Computed values

Al2 As4 Ca1 Sr2 in C2/m / r²SCAN+rVV10 / quadrupole coupling size (Ca) 3.57 MHz / highest NQR line (Ca) 0.764 MHz / field gradient Vzz (Al) -1.82 ×10²¹ V/m² / field gradient's asymmetry (Al) 0.27 / quadrupole coupling size (Al) 6.44 MHz / highest NQR line (Al) 1.91 MHz
Al1 Dy2 Ni2 in Immm / DFT (r2SCAN) / quadrupole coupling size (Al) 6.94 MHz / highest NQR line (Al) 1.95 MHz